DFT results

Ba$_2$BiPO$_6$ (space group Fm-3m, #225) | DFT-r2SCAN | calculated smallest direct gap 3.449 eV
Ba4TiRuO8 (space group Cmmm), -0.5% uniaxial strain along [010] | DFT (LDA) | net magnetic moment 0.14 μB per atom